Calculated properties

Compound  System  Method  Remark  Result
Ga-vacancy defect near the interface of a pseudomorphically strained In₀.₅Ga₀.₅As epilayer on InP(001)  5.2 Å from interface 1 on the In₀.₅Ga₀.₅As side, site with 4 As neighbors  HSE06  one site in one model; one charge is only metastable; this method missed its lab check  vertical trap level above E_V of In₀.₅Ga₀.₅As, charge state -2 → -3 0.69 eV; E_relax after vertical transition (-2 → -3) 0.14 eV; vertical trap level above E_V of In₀.₅Ga₀.₅As, charge state -3 → -2 0.43 eV; E_relax after vertical transition (-3 → -2) 0.11 eV; ΔQ between the relaxed geometries of charge states -2 and -3 2.6 amu^½ Å
an As vacancy near the interface of Al2O3 on As-terminated In0.5Ga0.5As(001)  3.8 Å into the In0.5Ga0.5As from interface 1, the upper As-terminated (001) face of In0.5Ga0.5As against Al2O3, at a site bonded to 2 Ga + 2 In  HSE06  one site in one model; one charge is only metastable; includes a wider rearrangement of the stack; not converged with the cell's size; this method missed its lab check; includes rebonding  vertical trap level above E_V of In₀.₅Ga₀.₅As, charge state -2 → -1 0.26 eV; E_relax after vertical transition (-2 → -1) 0.52 eV; ΔQ between the relaxed geometries of charge states -1 and -2 14.9 amu^½ Å